crystal; symmetry; case; method; remark; result
Cl at the symmetric [1-210] tilt grain boundary with (10-12) boundary plane in hcp Ru; -; X_Ru substitutional at the GB, distance to GB plane 1.2 Å, one X atom per 0.69 nm²; DFT-r2SCAN; this method missed its lab check; segregation energy from a substitutional site in bulk Ru (negative if bound) -0.54 eV
low-density amorphous structure of InGaZnO₄ at 5.24 grams per cubic centimetre; -; "Ga atom (bonded to 4 O; 3.88 Å from the defect) at interstitial H (charge -1; as H on metal; nearest metals In at 1.7 Å, Ga at 2.7 Å, Zn at 3.0 Å, Zn at 3.3 Å and Ga at 3.5 Å)"; DFT-r2SCAN; "not checked against measurements; a learned potential made the glass; usually not the lowest form at this charge; without the cell's charged background, about 0.2 eV higher per unit of positive charge; with the core hole its sign may differ"; "initial-state Ga 1s binding-energy shift (relative to its element's mean in the defect-free film) 0.30 eV; initial-state Ga 1s binding-energy shift (relative to the same atom without the defect) -0.01 eV"
YNi₄P₂; No. 136; -; DFT-r2SCAN; -; "lattice constant a 7.067 Å; lattice constant c 3.568 Å"
amorphous AlF₃ (a-AlF₃); -; reaction Al(PMe3)2* + 3 F* → Al vacancy + AlF3(PMe3)2(g) at a top Al atom (originally bonded to 5 F), periodic surface cell, 1.39 nm² in area; ωB97M-V//r2SCAN+rVV10; "not checked against measurements; a state may be metastable; one site of one small amorphous model"; desorption energy of the etch product 4.24 eV
reaction CH₃C(C)CH* → CH₃CC* + CH* on Al-terminated γ-TiAl(110); -; -; rev-vdW-DF2; -; "C-C distance in the transition state (breaking bond) 2.03 Å; magnitude of the transition state's imaginary frequency (rigid slab) 370 cm-1; net Bader charge on the adsorbate in the transition state -3.68 e; zero-point correction to the forward barrier -0.08 eV"
one He atom on free-standing monolayer h-BN with a ten-atom hole (two fused rings) whose 8 rim atoms each carry one H; -; the relaxed defect's two sides differ, and one is called the upper; RPBE-D3(0) on r2SCAN+rVV10 geometries; "r2SCAN+rVV10 missed its lab check on the few such cases measured; partly strain, at r2SCAN+rVV10's lattice constant"; barrier to pass through the sheet from its physisorption well on the upper side 0.007 eV
Mo; Im-3m; free-standing 1.12 nm thick (110) film, 5 atomic layers; PBEsol on rescaled r2SCAN geometries; not checked against measurements; "excess energy over the bulk crystal (0 K) 0.543 eV/atom; excess energy per nominal surface area (0 K) 3.14 J/m²"
fluorinated monoclinic ZrO2(-111), with 18.0 F per nm²; -; etch step *ZrF5 + HCl(g) → *ZrF5-Cl + H (on 1 O) (HCl splitting its H-Cl bond), simulation box with 1.33 nm² in-plane area; r2SCAN+rVV10; "the surface is metastable, as it has a lower form; charges from the smooth valence density"; total Bader charge of the atoms that came from the gas (at the transition state) 0.09 e
gaseous CH2Br; -; name: bromomethyl radical; binary-encounter-Bethe (BEB) theory on Hartree-Fock orbitals with an ωB97M-V threshold; not checked against measurements; "total electron-impact ionization cross section at 70 eV 6.72 Å²; total electron-impact ionization cross section at 100 eV 6.36 Å²; total electron-impact ionization cross section at 200 eV 4.85 Å²; total electron-impact ionization cross section at 500 eV 2.75 Å²; total electron-impact ionization cross section at 1000 eV 1.64 Å²"
gaseous GaMe2(AsH3); -; name: (arsine)dimethylgallium; binary-encounter-Bethe (BEB) theory on Hartree-Fock orbitals with an ωB97M-V threshold; not checked against measurements; "total electron-impact ionization cross section at 8 eV 0.512 Å²; total electron-impact ionization cross section at 10 eV 1.01 Å²; total electron-impact ionization cross section at 12 eV 1.79 Å²; total electron-impact ionization cross section at 15 eV 3.22 Å²; total electron-impact ionization cross section at 20 eV 6.77 Å²; total electron-impact ionization cross section at 30 eV 11.2 Å²"
zinc-blende SiC (3C, F-43m) with 3.12% Ge substitution on the C sublattice (1.5×10²¹ dopants/cm³); -; neutral dopants arranged periodically, cell fixed to the undoped r2SCAN cell; DFT-r2SCAN; not checked against measurements; "mean linear lattice strain if the cell were freed 0.853 %; linear lattice strain per dopant density 5.65 Å³; theoretical change in the band gap from the dopants' lattice strain alone 0.017 eV"
zinc-blende BAs; -; hydrogen atom occupying an arsenic lattice site; DFT-r2SCAN; -; "distance from the H atom to its nearest neighbour, B (charge -1) 1.19 Å; displacement of the H atom from the lattice site (charge -1) 0.92 Å"
the gas-phase dissociative electron attachment e⁻ + Sb(CF3)3 → Sb(CF3)2⁻ + CF3; -; -; r2SCAN-D4//ωB97X-D3(BJ); not checked against measurements; thermochemical threshold energy at 0 K -0.16 eV
amorphous SiO2 with 4.1 OH per nm²; -; "band of the antisymmetric Si-O stretch of O bonded to two Si (mixed with the rock of CH3 bonded to N; one mode per cell) at the reacting site after the step O-H* + SiMe3(NMe2) → O-SiMe2(NMe2)* + CH4, 1.5 nm² cell"; DFT-PBEsol; "such values missed their lab check in r2SCAN+rVV10; one small patch, and a learned potential made the glass; the product may have lower forms"; harmonic wavenumber 1091 cm-1
clean (100)-oriented TiN surface; -; C atom (bonded to O, and to Ti of the surface) of intact adsorbed CO, adsorbed at an areal density of 0.86/nm²; PBEsol ΔSCF on r2SCAN+rVV10 geometries; its lab check passed, but had no case like this; core-level C 1s binding energy (from the Fermi level, calibrated to one measured line) 285.77 eV
AlCl₃/Ge(100)-(2×1)-H (one H bonded to each dimer atom); -; undissociated, 0.78 molecules/nm²; RPBE-D3//r2SCAN+rVV10; "not checked against measurements; counts from the monomer, though the vapour can be largely dimers"; adsorption energy (negative if bound) -0.80 eV
Cu adatom on a freestanding h-BN monolayer; -; -; DFT-HSE06; such values missed their lab check; "transition level above valence band (+1/0) 1.42 eV; transition level relative to the vacuum level (+1/0) -5.15 eV; transition level above valence band (0/-1) 4.72 eV; transition level relative to the vacuum level (0/-1) -1.85 eV"
rutile SnO₂; -; arsenic atom occupying a tin lattice site, net charge +1 e; DFT-PBEsol; -; "on-site force constant of As (softest direction) 21.4 eV/Å²; on-site force constant of As (intermediate direction) 23.4 eV/Å²; on-site force constant of As (stiffest direction) 31.3 eV/Å²"
surface reaction H₂O* → OH* + H* on the Si-terminated IrSi(011) surface (axes b < a < c); -; -; harmonic transition-state theory on r2SCAN+rVV10//rev-vdW-DF2; the same calculation in rev-vdW-DF2 missed its lab check on barriers; "log10 of the forward rate constant in s⁻¹ (200 °C) 11.6; log10 of the forward rate constant in s⁻¹ (300 °C) 11.7; log10 of the forward rate constant in s⁻¹ (400 °C) 11.8; log10 of the backward rate constant in s⁻¹ (300 °C, per site at unit coverages) 1.9; log10 of the reaction probability per collision from the gas (300 °C) 0.0"
oxygen vacancy close to the Si(001)–SiO₂ interface in structural model 2; -; 5.0 Å into the amorphous SiO2 from interface 1, total charge 0, reaction: Si-Si + H2O → Si-OH + H-Si; r2SCAN+rVV10 + transition-state theory with a kT/h prefactor; "one path at one site in one model; may include a change elsewhere in the stack; not checked against measurements"; "log10 of the zero-point-corrected forward rate per second (at 125 °C) -3.4; log10 of the zero-point-corrected forward rate per second (at 400 °C) 3.5; log10 of the zero-point-corrected reverse rate per second (at 125 °C) -24.6; log10 of the zero-point-corrected reverse rate per second (at 400 °C) -9.0"
bare Cu(111) versus methylated amorphous SiO₂ (a model of SiOCH), with 2.8 Si-CH₃ and 1.4 OH per nm²; -; "initial uptake of bis(ethylcyclopentadienyl)ruthenium after the inhibitor hexanethiol (100 Pa; a full layer wherever it stays), precursor gas at 10 Pa"; transition-state theory on r2SCAN+rVV10 (no better than guessing on published processes); "this method missed its lab check on sticking probabilities; first steps on ideal surfaces, not a film's selectivity; one patch of a glass that a learned potential made; the limits are for a further step that takes 1 s or no time; the slab may have a lower form; this approach missed its lab check on selectivity; uptake on Cu(111) is rough; uptake on SiOCH may be too high"; "lower limit of log10 of the uptake rate on Cu(111) over that on SiOCH (150 °C) -52.4; upper limit of log10 of the uptake rate on Cu(111) over that on SiOCH (150 °C) -48.4"
TiSi₂; No. 70; randomly placed Ti vacancies, c = 11.9/100 per lattice site, or 36% relative to Ti sites only; r2SCAN on PBEsol geometries; -; "rough share of the projected density of states at the Fermi level (on Ti) 69 %; rough share of the projected density of states at the Fermi level (on Si) 31 %"
gaseous Se(NMe2); -; name: (dimethylamido)selenium; B2GP-PLYP-D3(BJ)//ωB97X-D3(BJ); not checked against measurements; "vertical ionization energy 7.63 eV; adiabatic ionization energy 7.64 eV; vertical electron affinity 0.78 eV; adiabatic electron affinity 1.36 eV; anion vertical detachment energy 1.69 eV"
Pca2₁ ZrO₂ with 12.5% Y on cation sites, compensated by vacancies on 3.12% of O sites; -; (111) film, in-plane biaxial strain +2%, a single quasi-random Zr₂₈Y₄O₆₂ configuration; r2SCAN+rVV10; "the polar phase is strongly distorted; a more distorted form of the stress-free polar phase is lower"; "mean Born effective charge of Y 3.98 e; mean Born effective charge of Zr 5.29 e; mean Born effective charge of O -2.65 e"
gas-phase DEA reaction TiCl₃Br + e⁻ → TiCl₃ + Br⁻; -; -; B2GP-PLYP-D3(BJ)//ωB97X-D3(BJ); not checked against measurements; thermochemical threshold energy at 0 K 0.18 eV
single Mo interstitial in silicon-rich amorphous SiN:H with 13% H content; -; charge state 0, averaged over cells; DD-PBE0 on r2SCAN geometries; "not checked against measurements; the glass is a bond-switching model; a lower path may be missing"; barrier to migrate 10 Å from its lowest site 4.14 eV
dissociation of PH₂(SH) into PH(SH) and H in the gas phase; -; -; r2SCAN-D4//ωB97X-D3(BJ); not checked against measurements; bond dissociation energy at 0 K 3.03 eV
the gas-phase dissociative electron attachment e⁻ + CH2=CHCN → CHCHCN + H⁻; -; parent molecule: acrylonitrile; B2GP-PLYP-D3(BJ)//ωB97X-D3(BJ); not checked against measurements; thermochemical threshold energy at 0 K 4.28 eV
MoP; No. 187; interstitial ruthenium diffusion; HSE06 on r2SCAN geometries; "not checked against measurements; a hybrid on so coarse a k-mesh is unreliable in a metal"; migration barrier (within the (001) plane) 1.45 eV
La₄C₂Br₅; No. 71; crystal structure from r²SCAN, cell edges a, b, c in order of increasing length; PBEsol + Boltzmann transport with a constant mean free path; "not checked against measurements; without dispersion, so weakly bound layers or chains may lie too far apart"; "transverse orbital magnetoresistance Δρ/ρ (averaged over three axes, with field times mean free path at 100 T nm) 0.97 %; transverse orbital magnetoresistance Δρ/ρ (averaged over three axes, with field times mean free path at 1000 T nm) 52 %; longitudinal orbital magnetoresistance Δρ/ρ (averaged over three axes, with field times mean free path at 100 T nm) 0.47 %; longitudinal orbital magnetoresistance Δρ/ρ (averaged over three axes, with field times mean free path at 1000 T nm) 9.1 %"
the gas-phase ion-pair formation e⁻ + NHSiMe3 → SiMe3⁺ + NH⁻ + e⁻; -; parent molecule: trimethylsilylaminyl radical; CCSD(T)//ωB97X-D3(BJ); not checked against measurements; thermochemical threshold energy at 0 K 9.84 eV
beta-Si₃N₄; -; palladium interstitial defect; r2SCAN with HSE06 band edges; a lower state may be missing; "zero phonon line (electron capture at charge +1) 3.97 eV; relaxation energy (electron capture at charge +1) 0.99 eV; mean phonon energy (electron capture at charge +1) 62 meV; classical barrier to nonradiative capture (electron capture at charge +1) 2.23 eV; emission width at 300 K (electron capture at charge +1) 0.64 eV"